We ran LAK ΔSCF on r2SCAN geometries on a Ti atom (bonded to 1 C at 2.10 Å, 1 O at 2.54 Å, 3 Al at 2.82 to 2.91 Å and 1 Hf at 3.27 Å; in the electrode's outer plane) in a stack of m-phase HfO₂(001) contacted on both sides by Ti₃AlC(001) (remark: atoms' shifts narrowly missed their lab check; one small model of the interface; the stack's own moments are left out) and found that its Ti 2p3/2 core-level binding energy referenced to EF and calibrated against one experimental peak is 454.36 eV and its shift in Ti 2p binding energy from its average over the electrode's interior titanium atoms is 0.24 eV.